Simulation summary

When 4-atom Nb cluster on the clean buckled-dimer Si(100)-p(2×2) surface (lowest-energy geometry found, no chemical reaction with the support) is calculated with HSE06+D3(BJ)//r²SCAN+rVV10 (remark: the same calculation in r2SCAN+rVV10 missed its lab check; an atom lies within the surface; rests on an intact structure that is metastable against reacting with the surface; the flat form isn't level), the reaction energy for dissociation into adsorbed fragments of 2 and 2 atoms is 2.09 eV.
We ran r²SCAN+rVV10 on Ni_4 cluster on β-Si$_3$N$_4$(10$\bar{1}$0) with 4.5 NH$_2$ and 4.5 NH groups per nm² (lowest-energy geometry found, no chemical reaction with the support) (remark: this method missed its lab check; an atom lies within the surface; rests on an intact structure that is metastable against reacting with the surface) and found that its reaction energy for dissociation into adsorbed fragments of 2 and 2 atoms is 2.06 eV.